{"compound": "ordered Mg0.2Cd0.8Se", "space_group": "I-4", "method": "HISS", "calculated VBM–CBM gap [eV]": 2.27}
{"compound": "TaSi2", "space_group": "P3_112", "system": "molybdenum on the silicon site, 1 of 18 replaced", "method": "HSE06", "substitution energy E_sub [eV]": 2.48}
{"compound": "Ti2Co3NiSi2Ge2", "space_group": "C2", "method": "r2SCAN", "density of states within about 0.4 eV of the Fermi energy [states/eV per atom]": 0.674, "excess enthalpy over a mechanical mixture of C222 Ti2Co3NiSi4 and C222 Ti2Co3NiGe4 [meV atom⁻¹]": 2.097}
{"compound": "Zr3Co8In", "space_group": "P3m1", "method": "PBEsol+DMFT", "maximum dynamically screened moment of a d shell in the paramagnetic state [Bohr magnetons]": 0.340, "highest instantaneous on-site magnetic moment of the d electrons [Bohr magnetons]": 1.489}
{"compound": "TiPd3Zn2", "space_group": "P4/mmm", "system": "(101) surface, 11.0 Å film", "method": "HSE03", "magnetic moment [Bohr magnetons per atom]": 0.18}
{"compound": "In2GaAl3Sb6", "space_group": "Pm", "system": "Si substituting for Sb (site 4 of 6), 1 in 24", "method": "r2SCAN+rVV10", "remark": "doubtful", "substitution energy E_sub [eV]": 1.08}
{"compound": "Nb2Fe3Co", "space_group": "R-3m", "method": "r2SCAN", "density of states within about 0.4 eV of the Fermi energy [states/eV per atom]": 0.976, "spin polarization near EF [%]": 17.92, "highest spin moment of any atom [Bohr magnetons]": 2.635}
{"compound": "Mg3ZnLa4Sn4", "space_group": "C2/m", "method": "PBEsol", "remark": "doubtful: it relaxed to a cell whose proportions differ from the given one's by over 8%", "incompressibility [GPa]": 56}